First-principles data

Calculations on the neutral copper interstitial (Cuᵢ) in In₄PAs₂Sb (P1) (32-atom cell, μi = μi(pure element)) with HSE06 hybrid DFT (remark: doubtful: it includes the strain energy of another functional's geometry) yield a formation energy of 1.38 eV.
With AM05, we obtain for a neutral titanium monovacancy (v_Ti) (site 2 of 3) in zirconium titanium vanadium nitride (ZrTi₆VN₄) (Amm2) (24-atom cell, μi = μi(pure element)) (remark: doubtful: it includes the strain energy of another functional's geometry) a formation energy of 4.19 eV.